Compound & Case & Functional & Remark & Shortest Mg-C distance from the solute [Å] & Shortest Mg-Rh distance from the solute [Å] & Shortest Mg-Si distance from the solute [Å] & Bader charge of the Mg solute [e] & Voronoi volume of the Mg solute [Å³] \\
\hline
Mg at the Rh(111)/3C-SiC(111) coincidence interface with Si-terminated SiC & lowest-energy site, one solute atom per 0.75 nm², 4:3 surface unit cell match, twist angle 30°, SiC strain 0.7% and 0.7% & r²SCAN & an idealized interface, with no sites tried inside the SiC & 2.64 & 2.65 & 2.82 & 1.62 & 14.3 \\